Computed values

Calculations on the ruthenium aluminum germanide Ru$_{2}$AlGe$_{2}$ in P-4c2 with r2SCAN+rVV10 yield a pressure derivative of the highest zone-centre vibrational frequency of 5.30 cm⁻¹ per GPa, a Grüneisen constant of the highest-wavenumber vibration at the Brillouin zone centre of 2.10, a pressure slope dν/dP of the highest-wavenumber Raman band of 5.30 cm⁻¹ per GPa, a minimum Grüneisen parameter of zone-center modes above 50 cm⁻¹ of 0.44, a bulk modulus K under hydrostatic loading of 170 GPa and a highest Γ-point phonon frequency without LO–TO splitting of 429 1/cm.